Calculated properties

Within SevenNet-l3i5 (machine-learned potential), Ti incorporated on the Zr sublattice (Ti(Zr)) (next to 2 Nb and 6 Rh) in monoclinic NbRh5Zr6 (C2/m, no. 12) (1 in 12) is found to have an energy of substitution of -0.05 eV.
Sb incorporated on the Sn sublattice (Sb(Sn)) (site 2 of 2) in tetragonal Si5Sn3 (I-42m, no. 121) (1 in 15) was studied in optB88-vdW (remark: doubtful: it includes the strain energy of another functional's geometry), where its energy of substitution equals 0.71 eV.
Se substituting for O (site 2 of 5) in Lu2SiO5 (P21/c) (1 in 20) was studied in SevenNet-l3i5 (machine-learned potential), where its energy of substitution equals 4.85 eV.
Within vdW-DF2, Rh incorporated on the Ir sublattice (Rh(Ir)) in cubic HfIr2Mn (Fm-3m, no. 225) (1 in 16) (remark: doubtful: it includes the strain energy of another functional's geometry) is found to have an energy of substitution of -0.06 eV.
Within GGA-PBEsol, Pd substituting for Zn in wurtzite ZnO (P63mc) (1 in 18) is found to have an energy of substitution of 4.46 eV.
Within GGA-PBEsol, Si incorporated on the Ag sublattice (Si(Ag)) in L1₂-ordered AgPt3 (1 in 8) is found to have an energy of substitution of -1.42 eV.
O substituting for P in BaPd2P4 (I4/mmm) (1 in 16) was studied in HSE, where its energy of substitution equals -0.47 eV.
Within rMS-RPBEl, B incorporated on the C sublattice (B(C)) (site 2 of 2) in hexagonal CCaCsFO3 (P-62m, no. 189) (1 in 6) (remark: doubtful: it includes the strain energy of another functional's geometry) is found to have an energy of substitution of -0.20 eV.
Tl incorporated on the Al sublattice (Tl(Al)) in tetragonal AlGa6La (P4/mmm, no. 123) (1 in 4) was studied in MACE-MPA-0 (machine-learned potential), where its energy of substitution equals 1.16 eV.
Within PBEsol+D3(BJ), Se incorporated on the O sublattice (Se(O)) in rhombohedral B2Ba2MgO6 (R-3m, no. 166) (1 in 24) is found to have an energy of substitution of 5.14 eV.
Al incorporated on the Si sublattice (Al(Si)) in tetragonal FeMn2Si (I4/mmm, no. 139) (1 in 8) was studied in MACE-MPA-0 (machine-learned potential), where its energy of substitution equals 0.64 eV.
Li incorporated on the Ga sublattice (Li(Ga)) in tetragonal AuGa2Zr (P4/mmm, no. 123) (1 in 16) was studied in r²SCAN (remark: doubtful), where its energy of substitution equals 0.11 eV.
Sn incorporated on the As sublattice (Sn(As)) (site 4 of 4) in monoclinic AlAs4In6P3 (Cm, no. 8) (1 in 12) was studied in MS1 (remark: doubtful: it includes the strain energy of another functional's geometry), where its energy of substitution equals 0.32 eV.
Within GGA-PBEsol, P incorporated on the Te sublattice (P(Te)) in tetragonal TeY5 (P4/mmm, no. 123) (1 in 4) is found to have an energy of substitution of 0.16 eV.
Within GGA-PBEsol, Ga incorporated on the Al sublattice (Ga(Al)) in tetragonal AgAlS4Si (I-4, no. 82) (1 in 5) is found to have an energy of substitution of 0.90 eV.
Within GGA-PBEsol, Re incorporated on the Ti sublattice (Re(Ti)) in corundum-type titanium(III) oxide (1 in 16) is found to have an energy of substitution of 4.92 eV.